DFT results

In4Au6Pd5Cu in Fmmm was studied in PET-OMAD-S (machine-learned potential), where its S-wave velocity of the polycrystalline material equals 1.646 km s⁻¹ and its elastic Debye temperature θD equals 217.6 K.